First-principles data

Q: What does r2SCAN-D4//PBE0-D3(BJ) give for the gas-phase reaction TaMe5 + H2O → TaMe4(OH) + CH4 (remark: not checked against measurements; the barrier from the reactants' complex may be much higher)?
A: The one-step barrier height in enthalpy at 298 K with respect to the free reactants is -2.6 kJ mol⁻¹.